Formula & Space group & Case & Functional & Remark & Result \\
\hline
HfNbCS & P-6m2 & Ti(Nb), 1-in-8 replacement & r2SCAN & - & density of states within about 0.4 eV of the Fermi energy 0.332 states/eV per atom \\
CoCu2Al4 & Cm & (010) surface, 4.1 Å film & HISS & - & net magnetic moment μ 0.3 μ_B/atom \\
NaSr2RuO6 & P2_1/c & Ru(Na)×, relative to the pure elements, supercell of 40 atoms & PET-OMat-S (machine-learned potential) & - & energy of formation -0.2 eV \\
(100) BaPd2GaSb surface & P4/nmm & film 6.9 angstroms in thickness & HSE06 & - & computed bandgap 0.0 eV \\
SnTe3 & P4/mmm & - & HSE06 & - & density of states within about 0.4 eV of the Fermi energy 0.403 states/eV per atom \\
anti-CdI2-type Ti2O & P-3m1 & N(O), 25% N doping & PBEsol & doubtful: the average over energy may be far from the value at the Fermi level itself, and can even change the other way & density of states within about 0.4 eV of the Fermi energy 0.538 states/eV per atom \\
Pu2Pt2In & P4/mbm & Sn(In), 1-in-6 replacement & rVV10 & not the ground state & density of states within about 0.4 eV of the Fermi energy 2.421 states/eV per atom; near-EF spin polarization 76.27 %; net spin magnetisation per cell 62.86 μ_B; largest local spin magnetic moment μ_spin 4.823 μ_B \\
(110) VRh surface & P4/mmm & film 9.5 angstroms in thickness & r²SCAN+rVV10 & - & computed bandgap 0.0 eV \\
(11-20) V2GaC surface & R3m & film 7.2 angstroms in thickness & r2SCAN & - & density of states within about 0.2 eV of the Fermi energy 0.648 states/eV per atom \\
Mn2Fe10Pt2CoNi & Imm2 & - & r2SCAN & - & avg. distance from Ni to its 8 NNs 2.472 Å \\
MoNi5 & Cmmm & Fe(Ni) (site 3 of 3), 1-in-30 replacement & r2SCAN & - & ΔE_sub 0.2 eV \\
NiCu3Al2 & P3m1 & Zn(Al) (site 1 of 4), 25% Zn doping & MGGAC & - & near-EF spin polarization -13.51 %; largest local spin magnetic moment μ_spin 0.442 μ_B \\
Pt3Al & P4/mbm & Bi substituting for Al, 1 in 8 & HSE06 & - & ΔE_sub 2.9 eV \\
HfBiTe & R-3m & sheet, 4-layer & optB88-vdW & - & computed bandgap 0.0 eV \\
Sc6Te3SeS2 & C2/m & Vac(Te)× (site 1 of 2), relative to the pure elements, supercell of 36 atoms & PET-OMat-S (machine-learned potential) & - & energy of formation 3.1 eV \\
In2Te3 & P1 & sheet, 3 layers & HSE06+D3(BJ) & doubtful & IP 5.7 eV \\